Simulation summary

Task: estimate the HSE result for a 2D sheet of F8 Ge2 Zr1 (C2/m) (3L).
Answer: E_vac − E_CBM 2.05 eV

Task: estimate the PET-MAD-S 1.6 (machine-learned potential) result for Ge1 La2 Pt2 Si3 (Amm2).
Answer: polycrystalline transverse sound velocity 2.326 km s⁻¹ and Debye temperature from elastic constants 284.5 K

Task: estimate the r2SCAN+rVV10 result for a neutral Na vacancy in Cs2NaMnH6 (P-3m1) (60-atom cell, from the pure elements).
Answer: formation energy 0.97 eV

Q: What does r2SCAN+rVV10 give for the (112̄0) surface plane of BaReF₆ (barium rhenium fluoride) (R3̄m) (film thickness 11.2 Å)?
A: The total magnetic moment per atom is 0.38 μ_B/atom.

Task: estimate the HSE result for Si substituting for C (next to 1 Hf, 2 Nb and 3 Ta) in HfTa2Nb2C5 (C2/m) (1 in 15).
Answer: average DOS within approximately ±0.4 eV of the Fermi level 0.261 states/eV per atom

Task: estimate the HSE result for a neutral B interstitial in Zr6N2O (Pnnm) (36-atom cell, from the pure elements) (remark: doubtful: it includes the strain energy of another functional's geometry).
Answer: formation energy -0.73 eV

Q: What does mTASK give for the (100) surface plane of BaFeRhAs₂ (barium iron rhodium arsenide) (I4̄m2) (film thickness 4.0 Å)?
A: The total magnetic moment per atom is 0.60 μ_B/atom.

Q: What does HSE06+D3 give for a sheet of TiP2O6F2 (P-3m1) (1 layer)?
A: The energy of cleavage is 0.20 J/m².

Task: estimate the v2-sregTM result for Cu₂HgPbSe₄ (copper mercury lead selenide) (Amm2).
Answer: calculated energy gap 0.00 eV

Task: estimate the rev-vdW-DF2 result for Ca₂Pd₄ZnGe₃ (calcium palladium zinc germanide) (P4̄m2).
Answer: average DOS within approximately ±0.4 eV of the Fermi level 0.512 states/eV per atom

Q: What does GGA-PBEsol give for bismuth substituting for lead (7-fold site) in Pb₃Zr₂TiO₉ (lead zirconium titanium oxide) (Cm) (1 in every 9 substituted)?
A: The ΔE_sub is 1.50 eV.

Task: estimate the PBEsol+D3(BJ) result for Cs2KRbMg2Cd2Sb4 (Fmm2).
Answer: V/N 31.8 Å³ per atom

Q: What does PET-OMat-S (machine-learned potential) give for TiTaC (P3m1) (remark: doubtful: the cell is unstable against strain in DFT)?
A: The single-crystal elastic constant C44 is 53.43 GPa, the polycrystalline Poisson's ratio ν (Hill average) is 0.302, the longitudinal sound speed in the polycrystalline material is 5.461 km s⁻¹, the polycrystalline transverse sound velocity is 2.909 km s⁻¹ and the Debye temperature from elastic constants is 405.9 K.

Task: estimate the HSEsol result for the (100) surface plane of intermetallic NbSn₂ (I4/mmm) (film thickness 9.1 Å).
Answer: workfunction 4.47 eV

Q: What does GGA-PBEsol give for a neutral Si vacancy in alpha-quartz SiO2 (P3121) (27-atom cell, O-rich)?
A: The formation energy is 7.69 eV.

Q: What does HSE give for the (010) surface of SrS3 (Aea2) (16.1 Å film)?
A: The surface formation energy is 0.26 J/m².